Y$_{2}$NiPd$_{3}$Al$_{4}$ (P$\bar{4}$m2)
functional: r2SCAN meta-GGA
volume-specific absorption cross-section σ$_{abs}$/V of a small sphere in H₂O (400–700 nm): 32 μm²/μm³
volume-specific absorption cross-section σ$_{abs}$/V of a small sphere in H₂O (700–1350 nm): 4.8 μm²/μm³

Sc$_{5}$Si$_{2}$Sb$_{2}$ (Cmce)
functional: r2SCAN meta-GGA
reflectivity for light of wavelength 450 nm: 42 %
reflectivity for light of wavelength 550 nm: 43 %
reflectivity for light of wavelength 633 nm: 47 %
reflectivity for light of wavelength 650 nm: 48 %

LaRhPtAs$_{2}$ (P4/nmm)
functional: r2SCAN meta-GGA
ρλ along the worst axis: 49.9 ×10⁻¹⁶ Ω m²

YCo$_{2}$Ga$_{5}$ (Immm)
functional: r2SCAN meta-GGA
plasma energy ħω_p: 4.03 eV
√⟨v_F²⟩: 4.52 ×10⁵ m/s
resistivity–mean free path product (ρλ): 14.6 ×10⁻¹⁶ Ω m²
minimum plasma frequency: 3.41 eV
maximum Drude plasma frequency: 4.54 eV
ρ × λ (best axis): 11.6 ×10⁻¹⁶ Ω m²

KLiYCl5 (C2/c)
functional: r²SCAN+rVV10
electron effective mass: 2.00 mₑ

Cs$_{2}$Li$_{14}$Pb$_{3}$O$_{14}$ (Immm)
functional: r2SCAN meta-GGA
density of states effective mass for electrons: 0.61 mₑ
N$_{C}$ (300 K): 1.2e+19 per cm³
gap to the next-higher conduction band: 0.96 eV
m$_{h}$*: 3.9 mₑ
hole density-of-states effective mass: 6.6 mₑ
effective density of states for holes at T = 300 K: 4.3e+20 per cm³

KVH2Cl8 (P-1)
functional: HSE06 hybrid DFT
theoretical smallest direct gap: 1.93 eV
theoretical band-gap energy (incl. SOC): 1.93 eV

ThSnCl6 (P-31c)
functional: r²SCAN+rVV10
density of states effective mass for electrons: 10 mₑ
N$_{C}$ (300 K): 8.2e+20 per cm³
gap to the next-higher conduction band: 0.00 eV
m$_{h}$*: 0.85 mₑ
hole density-of-states effective mass: 0.82 mₑ
effective density of states for holes at T = 300 K: 1.8e+19 per cm³

Ag2Cu2O3 (I41/amd)
functional: r2SCAN meta-GGA
density of states effective mass for electrons: 1.7 mₑ
N$_{C}$ (300 K): 5.7e+19 per cm³
gap to the next-higher conduction band in the same spin channel: 0.22 eV
m$_{h}$*: 2.5 mₑ
hole density-of-states effective mass: 3.7 mₑ
effective density of states for holes at T = 300 K: 1.8e+20 per cm³

IrAuZn$_{2}$ (Cmmm)
functional: r2SCAN meta-GGA
reflectivity for light of wavelength 450 nm: 48 %
reflectivity for light of wavelength 550 nm: 57 %
reflectivity for light of wavelength 633 nm: 58 %
reflectivity for light of wavelength 650 nm: 59 %

MgTiIn (Pmmn)
functional: r2SCAN meta-GGA
density of states at the Fermi level: 0.41 per eV per atom

Ni$_{3}$Au$_{2}$Sn$_{2}$ (R$\bar{3}$m)
functional: r2SCAN meta-GGA
position of the reflectivity dip: 440 nm
reflectance at the dip: 43 %

YAu$_{2}$ (I4/mmm)
functional: r2SCAN meta-GGA
main component V$_{zz}$ of the EFG tensor at Y: -0.55 ×10²¹ V/m²
Y-site field-gradient asymmetry parameter: 0.00

Ti$_{10}$Sn$_{6}$Sb (P$\bar{3}$1m), Mössbauer signal from 121Sb nuclei
functional: r2SCAN meta-GGA
Sb isomer shift δ (vs. InSb): 1.16 mm/s
quadrupolar coupling constant at the Sb nucleus: 2.26 mm/s
main component V$_{zz}$ of the EFG tensor at Sb: -5.16 ×10²¹ V/m²
Sb-site field-gradient asymmetry parameter: 0.00

ZnPo (F-43m)
functional: r²SCAN+rVV10
bulk modulus K: 45 GPa

CuNi(SO$_{4}$)$_{2}$ (P2$_{1}$/c)
functional: r²SCAN+U
O 2p orbital occupancy per atom: 4.9
occupied O 2p band centre relative to the VBM: -3.33 eV

CrFe$_{2}$AlB$_{4}$ (Pmmm)
functional: r2SCAN meta-GGA
Bader volume averaged over Cr sites: 7.8 Å^3
Bader volume averaged over Fe sites: 11.6 Å^3
Bader volume averaged over Al sites: 6.1 Å^3
Bader volume averaged over B sites: 7.8 Å^3

CeNF (R$\bar{3}$m)
functional: HSE06 hybrid DFT
theoretical smallest direct gap: 2.17 eV
theoretical band-gap energy (incl. SOC): 2.03 eV

VPdPt$_{2}$ (I4/mmm)
functional: r2SCAN meta-GGA
PDOS(E$_{F}$) of vanadium 3d orbitals per eV per atom of V: 1.28
PDOS(E$_{F}$) of palladium 4d orbitals per eV per atom of Pd: 0.38
PDOS(E$_{F}$) of platinum 5d orbitals per eV per atom of Pt: 0.39

C$_{2}$H$_{2}$Cl$_{2}$N$_{2}$PbS$_{2}$ (P2$_{1}$2$_{1}$2$_{1}$)
functional: r²SCAN+rVV10
Pugh's ductility index (B/G): 1.92
longitudinal wave speed c$_{L}$: 3.04 km s⁻¹
S-wave velocity V$_{S}$: 1.69 km s⁻¹
average elastic wave velocity v$_{m}$: 1.88 km s⁻¹
Debye temperature T$_{D}$: 218 K
minimum phonon thermal conductivity: 0.54 W/m·K

Pt5Sn2 (P4/mmm)
functional: r2SCAN meta-GGA
stiffness coefficient c$_{11}$: 256 GPa
stiffness coefficient c$_{12}$: 158 GPa
stiffness coefficient c$_{13}$: 165 GPa
stiffness coefficient c$_{33}$: 248 GPa
stiffness coefficient c$_{44}$: 79.0 GPa
stiffness coefficient c$_{66}$: 93.4 GPa

NiAuSe$_{2}$ (P2$_{1}$/m)
functional: r2SCAN meta-GGA
theoretical band-gap energy (incl. SOC): 0.00 eV

MoFeB (Pnma)
functional: r2SCAN meta-GGA
remark: metallic, and in good metals electrons carry most of the heat
Pugh's ductility index (B/G): 1.60
longitudinal wave speed c$_{L}$: 7.53 km s⁻¹
S-wave velocity V$_{S}$: 4.40 km s⁻¹
average elastic wave velocity v$_{m}$: 4.88 km s⁻¹
Debye temperature T$_{D}$: 664 K
minimum phonon thermal conductivity: 1.9 W/m·K

hexagonal zinc monoselenide
functional: r2SCAN meta-GGA
Zn 3d orbital occupancy per atom: 10
occupied Zn 3d band centre relative to the VBM: -6.43 eV
Se 4p orbital occupancy per atom: 5.2
occupied Se 4p band centre relative to the VBM: -2.50 eV